Computed values

Compound  Symmetry  Theory  Remark  Mixing energy relative to Cs₂YAsSe and Cs₂ScAsSe in the P6̄m2 structure [meV per atom]
Cs₆Y₂ScAs₃Se₃  P6̄2m  PBE0  doubtful: it includes the strain energy of another functional's geometry  -2.605
Cs₆YSc₂As₃Se₃  P6̄2m  DFT-PBEsol  doubtful: the cell and its end members may not have kept one structure  -2.315